Computed values

compound & case & method & remark & momentum-transfer cross section at 100 eV [Å²] & momentum-transfer cross section at 300 eV [Å²] & momentum-transfer cross section at 1000 eV [Å²] & momentum-transfer cross section at 3000 eV [Å²] \\
\hline
neutral Ar atom interacting with a neutral Rh atom in vacuum & lowest electronic state found, classical scattering, repulsive part of the potential, vs. center-of-mass energy & scalar-relativistic MP2 & not checked against measurements; less sure, as one determinant describes the pair poorly & 3.82 & 2.38 & 1.29 & 0.629 \\